First-principles data

α-Sr2CrO4 in I4/mmm, No. 139, spins 120° spiral by BLYP (remark: doubtful: it includes the strain energy of another functional's geometry) → energy relative to the ferromagnetically initialized state 44.71 meV per Cr atom
orthorhombic FeSi2, at 4 GPa by PBEsol (remark: doubtful: two programs disagree under PBEsol) → electron effective mass 5.01 mₑ
TaTiPt2 in P4/mmm, No. 123, on the lattice of TaTiRu2 by PBEsol → mean density of states in a window of roughly ±0.2 eV centred on E_F 1.248 states/eV per atom, ⟨v_F⟩ 4.272 10⁵ m/s
VRu7 in Fm-3m, No. 225 by HSE06 → calculated band-gap energy 0.00 eV